Calculated properties

- V₃Ta₂ [Fmmm]: MACE-MPA-0 (machine-learned potential) (remark: without LO-TO splitting) top zone-centre optical mode 265 cm^-1
- AlTa [P6₃/mmc]: PET-OMAD-S (machine-learned potential) (remark: without LO-TO splitting) top zone-centre optical mode 354 cm^-1